Computed values

Crystal  System  Theory  Remark  Result
NH3/a-Al2O3, clean amorphous surface  associative (non-dissociative) adsorption at 0.90 nm⁻²  r2SCAN+rVV10  one small patch, and a learned potential made the glass  closest bonding distance of adsorbate N to surface Al 2.00 Å; largest adsorption-induced change in N-H bond length 0.005 Å
aniline adsorbed on bare NiAl(110)  associative (non-dissociative) adsorption at 1.08 nm⁻²  r2SCAN+rVV10  -  closest bonding distance of adsorbate N to surface Al 2.16 Å; largest adsorption-induced change in C-N bond length 0.043 Å; largest adsorption-induced change in N-H bond length 0.010 Å